Within transition-state theory on HSE06-D3(BJ)//r2SCAN+rVV10, the reaction O-H* + Ru(acac)3 → O-Ru(acac)2* + Hacac (Ru(acac)3 = tris(acetylacetonato)ruthenium) at a full inhibitor layer of acetic acid (bound by AcOH + OH* → C2H3O2* + H2O; 0.7 per nm²) on methylated amorphous SiO2 as a model for SiOCH, with 2.8 Si–CH3 nm⁻² and 1.4 OH nm⁻² (in-plane cell area 1.45 nm², pressure of the gas 10 Pa) (remark: not checked against measurements; crowded by its periodic images; one patch of a glass that a learned potential made; the slab may have a lower form; with estimated vibrations) is found to have a log10(net TOF / s⁻¹) at 150 °C, without competing reactions of -21.7, a log10(net TOF / s⁻¹) at 250 °C, without competing reactions of -18.5 and a log10(net TOF / s⁻¹) at 350 °C, without competing reactions of -16.3.
Within r2SCAN ΔSCF on r2SCAN+rVV10 geometries, a surface Zn atom (bonded to 4 O, and to F of the adsorbate; 1.3 Å below the adsorbate-free surface's top heavy atom) beside reacted F2 (split into F (on Ga and Zn) and F (on Ga)) on non-crystalline InGaZnO4 carrying 6.9 OH per nm² of surface (at a coverage of 0.86/nm²) (remark: its lab check passed, but had no case like this; one small patch, and a learned potential made the glass; the surface is metastable, as it has a lower form; other products may be lower) is found to have a XPS chemical shift of Zn 2p3/2 from the substrate component of 0.34 eV, an initial-state part of BE(Zn 2p3/2) − BE(substrate Zn 2p3/2) of -0.23 eV and a final-state relaxation term in BE(Zn 2p3/2) − BE(substrate Zn 2p3/2) of 0.57 eV.
the Rb + Bi system (two neutral atoms in free space) (lowest electronic state obtained, classical binary collision, repulsive part of the potential only, energy in the centre-of-mass frame) was studied in scalar-relativistic Hartree-Fock (remark: not checked against measurements), where its transport cross-section σtr at E = 100 eV equals 6.00 Å², its transport cross-section σtr at E = 300 eV equals 3.69 Å², its transport cross-section σtr at E = 1000 eV equals 2.06 Å² and its transport cross-section σtr at E = 3000 eV equals 1.12 Å².
The reaction GeH3SiH3(g) → GeH3* + SiH3* (dissociative adsorption) at two neighbouring rebonded atoms at a step's foot (bare Si and bare Si) on stepped Si(001)-(2×1) with rebonded SB steps, H-terminated except at the reaction site (in-plane supercell area 4.73 nm²) was studied in r2SCAN+rVV10 (remark: this method missed its lab check on barriers), where its Ea (relative to the adsorbed state) equals 0.20 eV, its ΔETS with reactants at infinite separation as reference equals -0.25 eV and its max(Ej − Ei) over all states i and later states j of the reaction path equals 0.20 eV.
Within RPBE ΔSCF on r2SCAN+rVV10 geometries, a C atom (bonded to H, 2 C and Ru; one of 5 alike) of intact adsorbed (2,4-dimethylpentadienyl)(ethylcyclopentadienyl)ruthenium on (2×2)-O/Ru(0001) (0.25 ML, hcp hollow) (at a coverage of 0.99/nm²) (remark: its lab check passed, but had no case like this) is found to have a C 1s binding energy (referenced to the Fermi level, calibrated to one measured line) of 285.07 eV.